Computed values

crystal	symmetry	case	method	remark	ΔE vs. lowest-energy terrace site [eV]
Mo	Im-3m	adsorbed atomic H on the (110) surface, unreconstructed, with the step along [1-11], on the vicinal (5 4 -1) surface with terraces 11.5 Å wide, one H per 8.1 Å of step, with H at the step, bonded to 2 Mo of the step's edge	GGA-PBEsol	not checked against measurements	-0.03
Cu	Fm-3m, no. 225	atomic O adsorbate on the (111)-oriented surface, stepped (557) surface, unreconstructed, close-packed {100}-faceted steps, 12.4 Å terraces, O adsorbed every 7.6 Å along the step, coordinated to 2 Cu at its edge and 2 at its base	r²SCAN+rVV10 on rescaled PBEsol geometries	not checked against measurements	-0.22
Ru	P6₃/mmc, no. 194	atomic C adsorbate on the (0001)-oriented surface, (01-19) vicinal, no reconstruction, terraces averaging 10.5 Å in width separated by alternating A- and B-type steps, coverage of one C per 8.1 Å of step, C adsorbed at the close-packed A-step with a square microfacet, binding to 2 Ru in the edge row and 2 Ru at the bottom of the step	GGA-PBEsol	not checked against measurements	-0.17
Ni	Fm-3m, no. 225	atomic S adsorbate on the (111)-oriented surface, unreconstructed vicinal (332), close-packed B-type steps (triangular microfacet), terrace width 11.3 Å, one S per 7.3 Å of step length, S at a step site bound to 1 step-foot, 2 step-edge and 2 terrace Ni	r²SCAN+rVV10 on rescaled PBEsol geometries	not checked against measurements; a single point with large forces left, so relaxing it would change the energy	-0.36
Ag	Fm-3m, no. 225	atomic Cl adsorbate on the (111)-oriented surface, unreconstructed vicinal (332), close-packed B-type steps (triangular microfacet), terrace width 13.2 Å, one Cl per 8.6 Å of step length, Cl in an fcc site at the step, bound to 2 step-edge and 1 terrace Ag	r²SCAN+rVV10 on rescaled PBEsol geometries	not checked against measurements	-0.15